Computed values

* gaseous Ta(vinyl)Cl4⁻, doublet, anion of: tetrachloro(vinyl)tantalum: ωB97X-D3(BJ) max. bond angle Cl-Ta-Cl 179 deg
* pair of neutral S and Ca atoms in vacuum, most stable electronic state found: scalar-relativistic r2SCAN energy of the second-lowest electron configuration found relative to the lowest at r = 1.5 Å 0.19 eV, energy of the second-lowest electron configuration found relative to the lowest at r = 1.6 Å 0.86 eV
* N(CH₃)₂* on Si-terminated Mo₅Si₃(110): rev-vdW-DF2 shortest N–Mo bond length between adsorbate and surface 2.18 Å, d(C–H) in the adsorbate 1.10 Å, d(C–N) in the adsorbate 1.48 Å
* substrate-free ZrO₂ film 6 cation layers thick, cut parallel to the (010) plane of the monoclinic P21/c crystal, HF coverage of 2 per 27 Å² on each side: r2SCAN on r2SCAN+rVV10 geometries (remark: not checked against measurements) surface energy σ (mean of both faces, relative to the crystal and free HF at 0 K) -0.93 J m-2, relative energy ΔE taking the bulk m-phase (P21/c) and isolated HF at 0 K as zero -258.6 meV per cation, integral adsorption energy per HF, starting from the uncovered film (negative for exothermic uptake) -1.937 eV
* the gas-phase dissociation AsH2(OMe) → AsH(OMe) + H: CCSD(T)//ωB97X-D3(BJ) (remark: not checked against measurements) bond strength (BDE, 0 K) 2.98 eV
* reaction MoO2I2(g) + 2 N2H4(g) → Mo(s) + 2 H2(g) + 2 N2(g) + 2 H2O(g) + 2 I(g): rev-vdW-DF2 (remark: this method missed its lab check, putting depositions too far uphill) electronic reaction energy ΔE_r 2.41 eV, reaction free energy at 200 °C with each gas at 1 bar -1.08 eV, reaction free energy at 300 °C with each gas at 1 bar -1.68 eV, reaction free energy at 400 °C with each gas at 1 bar -2.29 eV
* [Ga(HO₂)(OH)(H₂O)₄]+ in aqueous media, octahedral, singlet, ligand bound by 1 O, protonated at O; ligand, in any protonation state: peroxide: ωB97M-V/SMD//B3LYP-D4 with no outer waters Ga partial atomic charge (IAO) 1.33 e, q_IAO(HO₂ ligand) -0.56 e, mean q_IAO per H₂O ligand 0.20 e, OH ligand charge (IAO) -0.56 e, most positive H atomic charge (IAO) 0.444 e
* the gas-phase dissociation BH(OH)⁺ → B(OH)⁺ + H: ωB97M-V//ωB97X-D3(BJ) (remark: not checked against measurements) fragmentation energy at 0 K 5.13 eV